B2GP-PLYP-D3(BJ)//ωB97X-D3(BJ) run on dissociative electron attachment to gas-phase C2H3Cl yielding C2H3⁻ + Cl, parent molecule: chloroethylene (remark: not checked against measurements) finished: thermodynamic threshold energy at 0 K = 3.37 eV
PBEsol + dilute-defect thermodynamics run on Al3Pd2 in P-3m1, #164, antisite palladium on the aluminum sublattice, Al 1a site (remark: not checked against measurements) finished: low-temperature effective formation energy at exact stoichiometry = 2.86 eV
r2SCAN + T-matrix and Boltzmann transport run on gallium(III) arsenide, tantalum atom occupying a gallium lattice site, neutral defect with 2 unpaired electrons, concentration 1 × 10²⁰ cm⁻³, T = 300 K, RTA (remark: this method missed its lab check; leaves out scattering by the defect's spin or reorientation) finished: frequency at which the cumulative κL reaches 50% of its total = 1.6 THz, phonon mean free path at 50% cumulative thermal conductivity = 110 nm
r2SCAN ΔSCF run on alpha-aluminum oxide in R-3c, #167, silicon atom occupying an aluminum lattice site, charge +1, atom: O with 1 Si at 1.76 Å and 3 Al at 1.90 to 2.10 Å, 1.8 Å from the defect (remark: such values missed their lab check) finished: change in oxygen 1s binding energy from its perfect-crystal value = 0.83 eV, initial-state component of the oxygen 1s XPS chemical shift, referenced to the defect-free host = 0.95 eV, final-state contribution to the O 1s core-level shift relative to the perfect crystal = -0.12 eV
PBEsol + Boltzmann transport with a constant mean free path run on eta2-AlCu in C2/m, #12, r²SCAN geometry, b < c < a setting (remark: the same calculation in r2SCAN missed its lab check) finished: 295 K Hall concentration (unsigned, from the mean Hall coefficient) = 4.94 ×10²² cm⁻³, carrier Hall mobility normalised to a mean free path of 1 nm at 295 K = 1.05 cm²/(V s)
PBEsol run on Ir3 supported on Si(100)-2×1 saturated with NH2 and H (one of each per dimer, all NH2 on the same side of the row), lowest-energy isomer located, incl. any surface reaction (remark: the same calculation in r2SCAN+rVV10 missed its lab check; may include a change of the surface itself; an atom lies within the surface; it reacts with the surface, and a lower structure may well be missing) finished: E_f/atom, referenced to the bulk metal = 0.82 eV, binding energy per atom relative to free atoms (positive = bound) = 7.56 eV
r2SCAN ΔSCF run on HZO in Pc, #7, oxygen divacancy, polar orthorhombic phase, Hf and Zr in alternate (001) planes, charge +2, on the O site with 2 Hf at 2.04 to 2.13 Å and 1 Zr at 2.17 Å and the O site with 2 Hf at 2.12 to 2.24 Å and 2 Zr at 2.15 to 2.26 Å, atom: Zr with 6 O at 2.04 to 2.24 Å, 2.2 Å from the defect (remark: such values missed their lab check, which had only other elements) finished: change in zirconium 3d binding energy from its perfect-crystal value = -0.95 eV, initial-state component of the zirconium 3d XPS chemical shift, referenced to the defect-free host = -0.39 eV, final-state contribution to the Zr 3d core-level shift relative to the perfect crystal = -0.56 eV
r2SCAN run on amorphous InGaZnO4 cooled from the melt at 3 K/ps, In atom (neighbours O at 2.08, 2.11, 2.17, 2.18, 2.33 and 2.51 Å; nearest metal Ga at 3.18 Å; 3.87 Å from the defect) at interstitial H (charge 0; as H on metal; nearest metals Zn at 1.7 Å, Zn at 1.8 Å, Ga at 2.9 Å, Zn at 3.4 Å and Zn at 3.5 Å) (remark: a learned potential made the glass; this form is never the stable one in HSE06) finished: site-projected s spin magnetisation (PAW sphere) = -0.003 electrons, atomic p spin population (PAW sphere) = -0.002 electrons, atomic d spin population ρd within the PAW radius = 0.001 electrons
r2SCAN+rVV10 run on clean W(110), tetrakis(dimethylamido)zirconium adsorbed on a full inhibitor layer of butanethiol (bound by BuSH → C4H9* + S* + ½ H2; 2.7 per nm²), A = 1.48 nm² per cell (remark: not checked against measurements) finished: adsorption energy of the intact molecule, negative when bound = -0.56 eV
r2SCAN+rVV10 run on La–Gd co-doped polar o-phase HfO2 (Pca2_1) with La on 6.25% and Gd on 6.25% of cation sites, compensated by vacancies on 3.12% of O sites, stress-free, Hf28La2Gd2O62 SQS supercell, one configuration finished: average QTAIM atomic charge of La = 2.14 e, average QTAIM atomic charge of Hf = 2.72 e, average QTAIM atomic charge of Gd = 2.21 e, average QTAIM atomic charge of O = -1.37 e
rev-vdW-DF2 run on adsorbed COOH on a molybdenum (110) surface already covered with 1.7 ethylbenzene molecules per square nanometer, 1.75 nm² cell, PhEt: ethylbenzene (remark: the search may have missed a lower arrangement of the layer) finished: shortest O–Mo bond length between adsorbate and surface = 2.21 Å, shortest C–Mo bond length between adsorbate and surface = 2.10 Å, longest intra-adsorbate O-C bond length = 1.37 Å, d_O–H of the adsorbed species = 0.98 Å
LAK on r2SCAN geometries run on amorphous indium gallium zinc oxide with an atomic ratio of In:Ga:Zn = 5:1:3, O atom (bonded to 2 In and 2 Zn; 3.24 Å from the defect) at an O vacancy (charge 0; the missing O was bonded to 2 In and 1 Zn; nearest metals In at 1.4 Å, In at 2.1 Å, Zn at 2.2 Å, In at 3.2 Å and Zn at 3.3 Å) (remark: such values missed their lab check; a learned potential made the glass) finished: electric quadrupole coupling constant C_Q of the O-17 nucleus = 4.99 MHz
r2SCAN-D4//ωB97X-D3(BJ) run on gaseous MoCl⁻, septet, anion of: molybdenum monochloride (remark: the quintet is spin-contaminated, so the true gap may differ much; a ground state's spin is unsure) finished: quintet electronic energy relative to the septet = 0.45 eV
LAK on r2SCAN geometries run on amorphous In-Zn mixed oxide with a molar In-to-Zn ratio of 1:5, Zn atom (bonded to 4 O; 2.36 Å from the defect) at interstitial H (charge -1; as H on metal; nearest metals Zn at 1.6 Å, Zn at 1.9 Å, Zn at 2.4 Å, Zn at 2.4 Å and Zn at 2.9 Å) (remark: such values missed their lab check; a learned potential made the glass; usually not the lowest form at this charge) finished: ⁶⁷Zn quadrupolar coupling constant C_Q = 24.3 MHz
HSE06 + Boltzmann transport with a constant relaxation time run on 4H hexagonal elemental silver, structure optimized with r2SCAN (remark: the same calculation in r2SCAN missed its lab check on Hall coefficients for a constant mean free path) finished: ordinary low-field Hall coefficient RH for B ∥ a at 295 K (negative for electrons) = -0.986 ×10⁻¹⁰ m³/C, RH (ordinary, B → 0, B ∥ c, T = 295 K, negative if electron-like) = -0.776 ×10⁻¹⁰ m³/C, directional mean of the ordinary Hall coefficient for ωcτ ≪ 1 at 295 K (RH < 0 for electrons) = -0.916 ×10⁻¹⁰ m³/C
PBE0-D3(BJ) run on gaseous PdI finished: interatomic distance between the central palladium atom and the iodine atom of the ligand = 2.519 Å, partial charge on the central Pd from IAO population analysis = 0.39 e, QTAIM atomic charge q(Pd) at the central atom = 0.32 e
B2GP-PLYP-D3(BJ)//ωB97X-D3(BJ) run on the gas-phase dissociation BMe2Cl → BMe2 + Cl (remark: not checked against measurements) finished: dissociation energy at 0 K = 5.28 eV
r2SCAN with semicore states run on amorphous indium gallium zinc oxide with an atomic ratio of In:Ga:Zn = 1:2:1, O atom (bonded to 2 In, 1 Ga and 1 Zn at 1.86 to 2.26 Å), undefected host, quenched structure no. 2 (remark: such values missed their lab check; a learned potential made the glass) finished: electric quadrupole coupling constant C_Q of the O-17 nucleus = 3.05 MHz
HSE06 on r2SCAN geometries run on Sn-substituted β-Ga2O3 (C2/m, Sn on Ga sites, Sn/(Sn+Ga) = 8.33 at.%, 3.2×10²¹ cm⁻³), neutral dopants periodically arranged on Cs sites with 6-fold oxygen coordination, undoped lattice constants from r2SCAN, SOC omitted (remark: not checked against measurements) finished: number of conduction-band electrons per donor = 1, computed band gap of the pristine host = 4.151 eV
r2SCAN+rVV10 run on otherwise H-covered 4H-SiC(0001), reaction SiCl2(g) + CH3* → CH2(SiHCl2)* (insertion in a surface bond) at a surface Si atom, a neighbouring Si bears H, 0.98 nm² cell finished: TS distance between the Si and C atoms that become bonded = 2.26 Å, TS distance between the Si and H atoms that become bonded = 1.50 Å, transition-state interatomic distance of the C–H bond broken in the reaction = 1.69 Å, lower bound on the imaginary frequency of the transition state = 1291 cm-1
r2SCAN + Landauer transport run on Sc substituting for Al at the asymmetric 35.4° grain boundary (1 -4 1)/(-11 -4 5) (Σ27) in L12 Al3Sc, minimum-energy configuration among those tested, 3.76 antisite atoms/nm² (remark: this method missed its lab check on pure metals' clean boundaries) finished: ASR (area-specific resistance) = 2.08 fΩ m², 1 − T̄ for electrons incident from the (1 -4 1) grain (T̄ = mean transmission probability) = 54.8 %, 1 − T̄ for electrons incident from the (-11 -4 5) grain (T̄ = mean transmission probability) = 53.8 %, Landauer conductance per unit area = 0.2610 ×10¹⁵ S/m²
r2SCAN run on amorphous indium gallium zinc oxide with an atomic ratio of In:Ga:Zn = 1:1:2, Ga atom (bonded to 4 O; 3.59 Å from the defect) at an O vacancy (charge +2; the missing O was bonded to 2 Ga and 1 Zn; nearest metals Zn at 1.9 Å, Ga at 2.2 Å, Zn at 2.5 Å, Zn at 2.6 Å and Ga at 2.9 Å) (remark: such values missed their lab check; a learned potential made the glass; includes a lasting rearrangement of the glass) finished: ⁷¹Ga QCC (C_Q) = 12.3 MHz, asymmetry parameter of the nuclear quadrupole interaction = 0.83
harmonic transition-state theory on r2SCAN+rVV10//rev-vdW-DF2 run on elementary step Ti(CH3)Br3(ads) + H(ads) → TiBr3(ads) + CH4(ads) on the Al-terminated (110) surface of Al3Ti (remark: the same calculation in rev-vdW-DF2 missed its lab check on barriers; may include the slab's own magnetism; the program warned about an electronic state) finished: log10 of the reverse rate constant in s⁻¹ at 300 °C, per site at unit coverages = -0.7
transition-state theory on ωB97M(2)//PBE0-D3(BJ) run on gas-phase reaction AlH3(NMe3) → AlH(NMe3) + H2 (remark: not checked against measurements) finished: log10[k∞(200 °C)/s⁻¹] = -17.4, log10[k∞(300 °C)/s⁻¹] = -11.9, log10[k∞(400 °C)/s⁻¹] = -8.0
r2SCAN+rVV10 run on coherent epitaxial V film on Nb(100), 3-monolayer film finished: work function = 3.74 eV, nearest-neighbor distance from the first layer to substrate Nb = 2.77 Å, Bader charge per atom in the first layer = 0.22 e, magnitude of the Hirshfeld spin moment per top-layer atom = 2.18 Bohr magnetons, d-band center (εd) of the topmost layer relative to EF = 0.97 eV
r2SCAN run on amorphous indium gallium zinc oxide with an atomic ratio of In:Ga:Zn = 2:2:1, O atom (bonded to 2 In and 1 Ga; 3.32 Å from the defect) at interstitial H (charge -1; as a hydroxyl; nearest metals Zn at 2.5 Å, In at 2.6 Å, In at 2.6 Å, Zn at 2.9 Å and Ga at 3.0 Å) (remark: not checked against measurements; a learned potential made the glass; metals trap two of the electrons, and in HSE06 such forms are almost never as stable as charge +1; includes a lasting rearrangement of the glass; without the cell's charged background, about 0.2 eV higher per unit of positive charge; with the core hole its sign may differ) finished: ΔEB(O 1s, initial state) with respect to the pristine-film O average = 0.44 eV, initial-state ΔBE(O 1s) vs. the same atom without the defect = 0.08 eV
PBEsol run on Sr2HfO4 in the Ruddlesden-Popper structure, (001) film at -2% biaxial strain, space group Pbca, the ideal Ruddlesden-Popper cell's axes a ≤ b, single domain at 0 K and fixed strain (remark: not checked against measurements) finished: static relative permittivity εr (lowest principal value) = 14.5, intermediate principal static relative permittivity = 22.2, maximum principal static relative permittivity = 33.5
LAK on r2SCAN geometries run on amorphous indium gallium zinc oxide with an atomic ratio of In:Ga:Zn = 1:1:4, Zn atom (neighbours O at 2.02, 2.03, 2.03 and 2.07 Å; nearest metal Zn at 2.88 Å; 1.96 Å from the defect) at an O vacancy (charge +1; the missing O was bonded to 1 Ga and 2 Zn; nearest metals Ga at 1.8 Å, Zn at 2.0 Å, Zn at 2.3 Å, Zn at 3.1 Å and Zn at 3.1 Å) (remark: a learned potential made the glass; this form is never the stable one in HSE06) finished: site-projected s spin magnetisation (PAW sphere) = 0.003 electrons, atomic p spin population (PAW sphere) = 0.008 electrons, atomic d spin population ρd within the PAW radius = 0.015 electrons
r2SCAN+rVV10 on rev-vdW-DF2 geometries run on clean Cu2O(111) surface, ordered monolayer of the thiol C11H24S (R-SH → RS* + H*, R = undecyl, H* on a surface anion), 3.23 molecules/nm², 1 per cell (remark: this kind of calculation missed its lab check; such changes were mostly too negative; a non-stoichiometric surface may be more stable; includes a rearrangement of the surface) finished: coating-induced vacuum level shift without band bending = -1.37 eV
DD-PBE0 on r2SCAN geometries run on interstitial Al in a-SiCN:H with 21 at.% H, EF at midgap (remark: not checked against measurements; the glass is a bond-switching model; no lower charge was tried; the guest binds to a flaw of the glass in some cells; an electronic state is unsure) finished: most stable charge state = 0.00 e
PBEsol ΔSCF on r2SCAN+rVV10 geometries run on bare CoSi2(111), ending in a Si-Co-Si trilayer, N atom (bonded to 2 H and N, and to Si of the surface) of intact adsorbed N2H4, coverage 0.91 per nm² (remark: its lab check passed, but had no case like this) finished: Fermi-referenced N 1s XPS binding energy calibrated to a single measured peak = 401.45 eV
harmonic transition-state theory on rev-vdW-DF2 run on the reaction TaCl4* → TaCl3* + Cl* on Al-terminated Al3Ta(110) (remark: this method missed its lab check on barriers) finished: log10 of the reverse rate constant in s⁻¹ at 300 °C, per site at unit coverages = 8.5